Calculated properties

| Compound | Symmetry | Case | Functional | Result | lab value |
|---|---|---|---|---|---|
| N8Nb8O24TiZr7 | P1, #1 | - | HSE06 | theoretical E_g (with SOC) 3.00 eV; E_compound − E_competing phases 24 meV/atom | - |
| HgTe6 | C2, #5 | temperature: 300, carriers: electrons, doping: 19 | r2SCAN's bands with HSE06's correction to the gap (with spin-orbit coupling) | theoretical E_g (with SOC) 1.01 eV | - |
| K3O9S3Sb7 | P63, #173 | - | derived from HSE06 and from r2SCAN's bands fitted to HSE06's (with spin-orbit coupling) | theoretical E_g (with SOC) 2.49 eV | optical gap 2.29 eV (cetineite, single crystal, 298 K, optical absorption threshold) |
| WZ AlAs | - | temperature: 300, bands: hse06, carriers: holes, doping: 19 | derived from HSE06 and from r2SCAN's bands fitted to HSE06's (with spin-orbit coupling) | theoretical E_g (with SOC) 2.29 eV | AlAs (F-43m): band gap 2.16 eV (298 K) |
| BiF16KNb4O4 | Pnn2, #34 | - | r2SCANh | theoretical E_g (with SOC) 4.97 eV; volumetric mass density 3.76 g/cm³; E_compound − E_competing phases 31 meV/atom | - |
| Cs5F28OReTa4 | P1, #1 | - | HSE06 | theoretical E_g (with SOC) 3.18 eV | - |
| BeTe | P63mc, #186 | - | derived from HSE06 and from r2SCAN's bands fitted to HSE06's (with spin-orbit coupling) | theoretical E_g (with SOC) 2.58 eV | BeTe (F-43m): band gap 2.8 eV (indirect) |
| chalcopyrite CuGaTe2 | - | temperature: 300, carriers: holes, doping: 19 | r2SCAN's bands with HSE06+D3's correction to the gap (with spin-orbit coupling) | theoretical E_g (with SOC) 1.40 eV | band gap 1.24 eV (chalcopyrite) |
| Ge4O24Sr8TiZr3 | Pm-3m, #221 | - | PBE0 | theoretical E_g (with SOC) 5.60 eV; volumetric mass density 5.81 g/cm³; E_compound − E_competing phases 31 meV/atom | - |